Computed values

Crystal & System & Theory & Remark & Highest occupied level relative to that of the polar Pca2_1 film, aligned at the anions [eV] & CBM relative to the polar Pca21 film's CBM, anion-aligned [eV] \\
\hline
charge-compensated La-doped tetragonal ZrO$_{2}$ (P42/nmc) with La on 6.25% of cation sites and vacancies on 1.56% of O sites & epitaxially strained to the (001) plane of the polar phase at -3% biaxial strain, in its own lowest-energy orientation, single Zr$_{30}$La$_{2}$O$_{63}$ SQS & HSE06 on r²SCAN+rVV10 geometries & not checked against measurements & -0.08 & 0.40 \\
HfO$_{2}$ + 6.25 at.% La (cation basis), orthorhombic Pbca, antipolar, with 1.56% of O sites empty to balance the dopant charge & epitaxially strained to the (001) plane of the polar phase at 0% biaxial strain, in its own lowest-energy orientation, single Hf$_{30}$La$_{2}$O$_{63}$ SQS & HSE06 on r²SCAN+rVV10 geometries & not checked against measurements & -0.04 & 0.08 \\
antipolar orthorhombic (Pbca) Hf0.5Zr0.5O2 with Sr on 3.12% of the cation sites and compensating vacancies on 1.56% of the O sites & clamped to the polar phase's (111) plane at -1% biaxial strain, in its own lowest orientation, one quasi-random Zr16Hf15SrO63 cell & HSE06 on r²SCAN+rVV10 geometries & not checked against measurements & -0.12 & 0.32 \\
P21/c ZrO$_{2}$ with 6.25% of the cations replaced by La and 6.25% by Ta & epitaxially strained to the (001) plane of the polar phase at +2% biaxial strain, in its own lowest-energy orientation, single Zr$_{28}$La$_{2}$Ta$_{2}$O$_{64}$ SQS & HSE06 on r²SCAN+rVV10 geometries & not checked against measurements & 0.02 & -0.08 \\